Computed values

| formula | space group | case | method | density of states within about 0.2 eV of the Fermi level [states/eV per atom] |
|---|---|---|---|---|
| Ca2RuZn6 | P-3m1 | - | HSE06 | 0.344 |
| Ti$_{3}$GaC | C2/m | (110) surface plane, 11.8 Å thick layer | OFR2 | 0.769 |
| Sc$_{3}$SiSe | P2$_{1}$/m | - | r2SCAN+rVV10 | 0.905 |
| BaMo$_{3}$Se$_{3}$ | P6$_{3}$/m | (0001) surface plane, 11.2 Å thick layer | HISS | 0.269 |